DFT results

We ran r2SCAN and r2SCAN+rVV10 on Mg2Sn2AsP3 (C2) (remark: signs depend on the cell's orientation) and found that its linear electro-optic coefficient r32 is -2.31 pm/V, its linear electro-optic coefficient r43 is -2.28 pm/V, its linear electro-optic coefficient r12 is 2.20 pm/V, its linear electro-optic coefficient r61 is 2.20 pm/V, its linear electro-optic coefficient r41 is -2.10 pm/V and its linear electro-optic coefficient r52 is -1.95 pm/V.

When B3Cd5FO9 (No. 8) is calculated with r2SCAN (remark: without LO-TO splitting), the ω_max(Γ) is 1338 1/cm.

We ran r2SCAN with spin–orbit coupling on p-type carriers in AuBiOS (No. 12) (remark: The undoped crystal's own electrons and holes change the coefficient by 10 μV/K or more up to 10²⁰ per cm³ at 300 K, up to 10²⁰ at 600 K and up to 10²⁰ at 900 K, and the second set's often at heavier doping and lower temperature too. Those values hang on the overlap, and on giving electrons and holes the same relaxation time. r2SCAN can close a real gap. HSE06 gives these bands a gap of 0.03 eV) and found that its 300 K Seebeck coefficient when doped to 1e+18 carriers per cubic centimeter is 48 μV/K, its 300 K Seebeck coefficient when doped to 1e+19 carriers per cubic centimeter is 50 μV/K, its 300 K Seebeck coefficient when doped to 1e+20 carriers per cubic centimeter is 51 μV/K and its 300 K Seebeck coefficient when doped to 1e+21 carriers per cubic centimeter is 26 μV/K.

We ran r2SCAN on GaO6RhZn3 (No. 160) (remark: signs depend on the cell's orientation) and found that its e15 is -0.12 C m⁻², its e22 is 0.08 C m⁻², its e31 is -0.11 C m⁻² and its e33 is 0.29 C m⁻².

We ran r2SCAN+U on delafossite CuFeO2 (R-3m) and found that its u_rms of Cu along c at 298 K is 0.064 angstrom, its rms displacement of Cu perpendicular to c at 298 K is 0.129 angstrom, its u_rms of Fe along c at 298 K is 0.086 angstrom, its rms displacement of Fe perpendicular to c at 298 K is 0.066 angstrom, its u_rms of O along c at 298 K is 0.068 angstrom and its rms displacement of O perpendicular to c at 298 K is 0.079 angstrom.

When PuF3 (P63/mmc) is calculated with r2SCAN, the volume per atom is 13.1 A^3/atom.

We ran r2SCAN+rVV10 on Ba3OSe2 (C2/c) (at 300 K) and found that its frequency ω at which the normalized cumulative κL reaches 50% is 25 1/cm and its frequency ω at which the normalized cumulative κL reaches 90% is 257 1/cm.

When GeS3Si (No. 14) is calculated with r2SCAN+rVV10, the nearest-neighbour bond length d(Si–S) is 2.10 angstrom and the nearest-neighbour bond length d(Ge–S) is 2.41 angstrom.

When HgBeTe2 (Pna21) is calculated with r2SCAN+rVV10 and r2SCAN, the elastic stiffness constant C11 is 83.1 GPa, the elastic stiffness constant C12 is 37.9 GPa, the elastic stiffness constant C13 is 27.0 GPa, the elastic stiffness constant C22 is 87.5 GPa, the elastic stiffness constant C23 is 28.9 GPa and the elastic stiffness constant C33 is 106 GPa.

When AgScTe2 (No. 160) is calculated with r2SCAN+rVV10 and r2SCAN, the largest squared electromechanical coupling factor for thickness-shear vibration is 2.1 %, the largest effective transverse piezoelectric coefficient of a clamped film is 0.39 C m⁻² and the max. energy harvesting FoM is 0.81 GPa.

When CaTeO3 (P21) is calculated with r2SCAN, the average phonon frequency of the Ca atoms is 211 1/cm, the average phonon frequency of the Te atoms is 180 1/cm and the average phonon frequency of the O atoms is 403 1/cm.

We ran r2SCAN+U and HSE06 on B4Cr3LaO12 (No. 155) and found that its optical dielectric constant is 3.74, its ε0 − ε∞ is 9.67, its refractive index is 1.93, its n_max − n_min is 0.094, its sub-gap reflectivity R is 0.101 and its optical polarizability is 22.8 Å³ per formula unit.